NaCl-type indium arsenide
functional: r²SCAN
density ρ: 6.859 g cm⁻³
avg. NN distance r_NN: 2.843 Å
unit cell dimension a: 5.685 Å
average distance from the As site to its 6 nearest neighbors: 2.843 Å
expt.: InAs (cubic, F-43m): density 5.67 g/cm³ (298 K)

hafnium titanium bismuth arsenide (Hf3TiBi2As2) [P-3m1], P-3m1 order with 0% unlike pairs
functional: r²SCAN
density ρ: 10.96 g cm⁻³
avg. NN distance r_NN: 2.713 Å
unit cell dimension a: 3.903 Å
unit-cell parameter c: 26.43 Å

Cs2KHS2O8 [C2/m]
functional: HSE06
density ρ: 3.320 g cm⁻³
avg. NN distance r_NN: 1.745 Å
unit cell dimension a: 10.84 Å
lattice constant b: 5.918 Å
unit-cell parameter c: 8.612 Å
angle β between the conventional lattice vectors a and c: 115.6 deg

intermetallic AuAgZn2In2 [P3m1]
functional: r²SCAN
density ρ: 9.115 g cm⁻³
avg. NN distance r_NN: 2.724 Å
unit cell dimension a: 4.411 Å
unit-cell parameter c: 7.194 Å
average distance from the Zn site to its first coordination shell: 3.094 Å

Hg6S5Te [C2]
functional: r²SCAN
density ρ: 7.521 g cm⁻³
avg. NN distance r_NN: 2.583 Å
unit cell dimension a: 13.49 Å
lattice constant b: 6.042 Å
unit-cell parameter c: 8.518 Å
angle β between the conventional lattice vectors a and c: 108.4 deg

indium gallium aluminum oxide (In2GaAlO4) [I-4]
functional: HSE06
density ρ: 5.243 g cm⁻³
avg. NN distance r_NN: 2.030 Å
unit cell dimension a: 5.527 Å
unit-cell parameter c: 8.093 Å
average distance from the O site to its 2 nearest neighbors: 1.803 Å

ordered CdS0.25Te0.75 [P3m1]
functional: PBEsol
density ρ: 5.633 g cm⁻³
avg. NN distance r_NN: 2.704 Å
unit cell dimension a: 4.480 Å
unit-cell parameter c: 14.66 Å
average distance from the Cd site to its 4 nearest neighbors: 2.750 Å

ordered Zn0.8Hg0.2O [C2/m]
functional: r²SCAN
density ρ: 8.208 g cm⁻³
avg. NN distance r_NN: 2.117 Å
unit cell dimension a: 10.15 Å
lattice constant b: 3.030 Å
unit-cell parameter c: 7.971 Å
angle β between the conventional lattice vectors a and c: 116.5 deg

intermetallic Au4Ni [I4/mmm]
functional: r²SCAN
density ρ: 17.44 g cm⁻³
avg. NN distance r_NN: 2.741 Å
unit cell dimension a: 2.938 Å
unit-cell parameter c: 18.68 Å
average distance from the Ni site to its 12 nearest neighbors: 2.733 Å

ScPt2Zn2 [P4/mmm]
functional: PBEsol
density ρ: 11.42 g cm⁻³
avg. NN distance r_NN: 2.630 Å
unit cell dimension a: 3.629 Å
unit-cell parameter c: 6.245 Å
average distance from the Sc site to its 16 nearest neighbors: 3.245 Å

intermetallic Sc2AgLi [Cmcm]
functional: r²SCAN
density ρ: 4.213 g cm⁻³
avg. NN distance r_NN: 2.926 Å
unit cell dimension a: 6.777 Å
lattice constant b: 9.821 Å
unit-cell parameter c: 4.850 Å
average distance from the Li site to its 14 nearest neighbors: 3.162 Å

silver silicide (Ag6Si) [R-3m]
functional: r²SCAN
density ρ: 9.425 g cm⁻³
avg. NN distance r_NN: 2.753 Å
unit cell dimension a: 4.579 Å
unit-cell parameter c: 19.66 Å
average distance from the Ag site to its first coordination shell: 2.950 Å

In4NP2As [C2]
functional: r²SCAN
density ρ: 5.431 g cm⁻³
avg. NN distance r_NN: 2.388 Å
unit cell dimension a: 8.118 Å
lattice constant b: 22.62 Å
unit-cell parameter c: 5.739 Å
angle β between the conventional lattice vectors a and c: 134.9 deg

zirconium vanadium selenide (Zr3V2Se10) [C2/m]
functional: r²SCAN+D3(BJ)
density ρ: 5.493 g cm⁻³
avg. NN distance r_NN: 2.569 Å
unit cell dimension a: 13.66 Å
lattice constant b: 3.701 Å
unit-cell parameter c: 13.94 Å
angle β between the conventional lattice vectors a and c: 91.22 deg

cesium copper iridium chloride (CsCuIrCl6) [P312]
functional: PBEsol
density ρ: 3.873 g cm⁻³
avg. NN distance r_NN: 2.458 Å
unit cell dimension a: 6.204 Å
unit-cell parameter c: 7.735 Å
average distance from the Cu site to its 6 nearest neighbors: 2.432 Å

rubidium potassium silver antimonide (RbKAgSb) [P-6m2]
functional: r²SCAN
density ρ: 4.244 g cm⁻³
avg. NN distance r_NN: 3.261 Å
unit cell dimension a: 5.152 Å
unit-cell parameter c: 12.06 Å
average distance from the Ag site to its 3 nearest neighbors: 2.975 Å